LuSc3C3 (space group Cc); RS-DDH+SOC; computed minimum direct band gap: 0.738 eV
C₄H₅BrClN₃ (space group P1̄); HSE06+D3(BJ); computed minimum direct band gap: 3.478 eV
AlCa₂NbO₆ (space group Fm3̄m), keeping the Sr₂AlNbO₆ lattice; r²SCANh; computed minimum direct band gap: 4.265 eV
orthorhombic potassium cyanide (space group Pmmn); PBEsol; computed minimum direct band gap: 5.270 eV
Bi₂Cs₃Rb₃ (space group P3m1), (0001) in-plane biaxial strain of +1.6%; HSE06; computed minimum direct band gap: 0.411 eV; elastic strain energy: 1.991 meV/atom; direction-averaged in-plane stress σ_ip (positive for tension): 0.348 GPa
B6P5Sb (space group Cm); r2SCAN; computed minimum direct band gap: 0.873 eV
akimotoite (magnesium metasilicate) (space group R3̄), (112̄0) in-plane biaxial strain of -3%; r2SCAN; computed minimum direct band gap: 7.524 eV [lab value: unstrained MgSiO3 (enstatite, Pbca): band gap = 8.8 eV (300 K, normal-incidence specular reflectance)]
ZrTe2 (space group I-42d); M06-HF; computed minimum direct band gap: 6.121 eV